r²SCAN gives oxygen vacancy near the a-HfO2/a-In3GaZn2O8 interface (6.4 Å into the amorphous In3GaZn2O8 from interface 1, at a site bonded to 1 Ga + 2 In + 1 Zn) (remark: one site in one model; a metastable level in HSE06; the glass itself may hold the carrier; not converged with the cell's size; the same calculation in HSE06 missed its lab check) a transition level above valence band of amorphous In3GaZn2O8 (+1/0) of 1.08 eV.